Computed values

rhombohedral ordered Ta0.4Nb0.6As in R-3m; WC (remark: doubtful: it includes the strain energy of another functional's geometry); E_f -0.2 eV/atom
Li6SiMoO8 in Pm; WC (remark: doubtful: it includes the strain energy of another functional's geometry); E_f -2.3 eV/atom
cubic NaTlGeF6 in F-43m; PET-MAD-S 1.6 (machine-learned potential); E_f -2.7 eV/atom
CaSrPb2O6 in P4/mmm; SevenNet-l3i5 (machine-learned potential); E_f -1.5 eV/atom
orthorhombic Ta3SbO10 in Amm2; DFT (PBE); E_f -2.4 eV/atom
hexagonal ordered Ta0.5Nb0.5C in P-6m2; DFT (PBE); E_f -0.6 eV/atom
monoclinic ordered Si2.5Ge0.5N4 in Pm; DFT (PBEsol); E_f -1.1 eV/atom
trigonal TiPd3Al2 in P-3m1; PET-OMat-S (machine-learned potential); E_f -0.8 eV/atom